First-principles data

According to RPBE, rubidium copper bismuth bromide (Rb₄CuBiBr₃) (P6̄m2, No. 187) has a cell volume per atom of 51.4 Å^3/atom. At the PBEsol level, the Fe-Pt-Ni compound FePt₂Ni (P3m1, No. 156) shows an enthalpy of formation of -0.04 eV per atom. According to PBE, SrAl2NbO6 (P4/mmm) has a cell volume per atom of 10.1 Å^3/atom. According to PBE, sodium indium bromide (NaInBr₄) (R3̄m, No. 166) has a directionally averaged hole effective mass (harmonic mean) of 2.209 mₑ.